Within DFT (PBEsol), HgCdSSe [P3m1] is found to have an a of 4.230 Å and a cell parameter along the c axis of 6.929 Å.
Within rev-vdW-DF2, a two-dimensional structure of cobalt nickel iodide (CoNiI4) [C2/m] (2 layers) is found to have a magnetic moment of 0.48 μ_B/atom.
Within DFT (PBE), barium strontium zirconium oxide (BaSr2Zr3O9) [P-3m1] is found to have a V/N of 14.8 A^3/atom.
A Zn atom occupying a Li lattice site (11-fold site) in lithium silicide (Li2Si) [R-3m] (1 in 16) was studied in PW91, where its mean density of states in a window of roughly ±0.4 eV centred on EF equals 0.198 states/eV per atom.
NbTi3Si2Ge2 [Pmmm] was studied in DFT (PBEsol), where its mean density of states in a window of roughly ±0.4 eV centred on EF equals 0.605 states/eV per atom.
Within r2SCAN meta-GGA, rock-salt NbC [Fm-3m] is found to have a mean density of states in a window of roughly ±0.2 eV centred on EF of 0.345 states/eV per atom and an avg. Fermi velocity vF of 8.575 10⁵ m/s.
Within DFT (PBEsol), neutral antisite Si on the Ge sublattice (next to 4 Ge) in SnSi2Ge3 [P3m1] (24-atom cell) (remark: doubtful) is found to have a mean density of states in a window of roughly ±0.4 eV centred on EF of 0.065 states/eV per atom.
ordered InP0.4As0.6 [Imm2] was studied in PET-OMat-S (machine-learned potential), where its formation energy equals -0.23 eV atom⁻¹.